First-principles data

According to PBEsol, Sc2InAl2N5 [Immm] (uniaxial strain ε = -3% along [100]) has a hole mass (harmonic mean over directions) of 0.508 m_e, an energy relative to the unstrained cell of 13.06 meV/atom and a uniaxial stress, positive in tension of -13.43 GPa.
At the PBEsol+SOC level, SnGeSe2 [R-3m] (+0.5% biaxial strain in the (0001) plane) shows a volume of 23.9 Å³/atom.
According to PBE, Sr2TiNbO6 [P4/mmm] ((001) in-plane biaxial strain of -2%) has a lattice constant a of 3.924 Å, a lattice constant c of 8.106 Å, a density of 5.481 g/cm³, a mean distance to the nearest neighbour of 2.126 Å, a shortest distance from Sr to its first shell of neighbours of 2.726 Å and a longest distance from Sr to its first shell of neighbours of 2.919 Å.
According to LDA, Ti2CO [R-3m] ((11-20) in-plane biaxial strain of +2%) has a density of states within about 0.2 eV of the Fermi level of 0.423 states/eV per atom.
At the PBEsol level, GaAlN2 [R-3m] (at 3 GPa) shows a change in volume of -1.170 %.
According to r2SCAN, TeMoO6 [P4/mbm] (5 GPa) (remark: doubtful) has an electron effective mass of 0.20 m_e.
At the PBE level, tetragonal Nb4N3 ((110) in-plane biaxial strain of +1.5%) shows a volume of 12.2 Å³/atom.
At the PW91 level, Co [Fm-3m] shows a magnetic moment of 1.65 μB/atom. As measured, it has a saturation moment per atom of 1.8 μB (fcc).